Task: estimate the r2SCAN+U result for Mo2FeCsO8 in P-3.
Answer: electron effective mass in the ab plane 2.8 m_e

Task: estimate the r2SCAN+rVV10 result for ScTlCl4 in P2/c.
Answer: effective mass of electrons 4.30 m_e

Task: estimate the r2SCAN result for Zr2WB6 in P6/mmm.
Answer: Zr 4d orbital occupancy per atom 3.0, DOS-weighted average of E − EF over occupied Zr 4d states -4.37 eV, W 5d orbital occupancy per atom 4.8, DOS-weighted average of E − EF over occupied W 5d states -3.95 eV, B 2p orbital occupancy per atom 2.5 and DOS-weighted average of E − EF over occupied B 2p states -5.74 eV

Q: What does r2SCAN give for In2Au9La in R-3m?
A: The In 5s orbital occupancy per atom is 1.5, the DOS-weighted average of E − EF over occupied In 5s states is -4.93 eV, the In 5p orbital occupancy per atom is 2.1 and the DOS-weighted average of E − EF over occupied In 5p states is -3.60 eV.

Task: estimate the r2SCAN result for GaCuTi4N2 in P-6m2.
Answer: ε1 at 633 nm 2.7 and imaginary part of the dielectric constant at a wavelength of 633 nm 19

Task: estimate the r2SCAN result for NiFe2Cr in I4/mmm.
Answer: imaginary part of the interband dielectric function at 3 eV 25 and imaginary part of the interband dielectric function at 5 eV 7.2

Task: estimate the r2SCAN result for Ta2TiZnBa4O12 in P4/mmm.
Answer: Ba 5p orbital occupancy per atom 5.9, barium 5p band centre (filled states only, valence band top at zero) -10.70 eV, Zn 3d orbital occupancy per atom 9.9, zinc 3d band centre (filled states only, valence band top at zero) -4.25 eV, Ti 3d orbital occupancy per atom 2.0 and titanium 3d band centre (filled states only, valence band top at zero) -3.65 eV

Q: What does r2SCAN give for IrFe3Ti2 in P6_3/mmc?
A: The calculated Eg is 0.00 eV.

Q: What does r2SCAN give for Al4RuLaSi2 in P4/mmm?
A: The absorption cross section per particle volume (C_abs/V) for a small sphere immersed in water, 400 to 700 nm is 14 μm²/μm³ and the absorption cross section per particle volume (C_abs/V) for a small sphere immersed in water, 700 to 1350 nm is 4.5 μm²/μm³.

Task: estimate the r2SCAN+U result for VTaO4 in P2_1/c.
Answer: mh at 16° to [001] 5.2 m_e, b-axis hole mass mh,b 6.7 m_e and effective mass of holes at 16° to the bc-plane normal 12 m_e

Task: estimate the r2SCAN result for Al4Ca3Si6 in P-3m1.
Answer: stiffness matrix element C11 146 GPa, stiffness matrix element C12 49.2 GPa, stiffness matrix element C13 28.1 GPa, stiffness matrix element C33 99.0 GPa, stiffness matrix element C44 41.4 GPa and stiffness matrix element C14 11.4 GPa

Task: estimate the r2SCAN result for AlMnFe2 in P4mm.
Answer: plasma frequency ωp 4.97 eV, root-mean-square Fermi velocity 4.22 ×10⁵ m/s, electrical resistivity times electron MFP 10.8 ×10⁻¹⁶ Ω m², minimum plasma energy ħω_p 4.96 eV, ħω_p (max) 4.97 eV and ρλ product along the best axis 10.4 ×10⁻¹⁶ Ω m²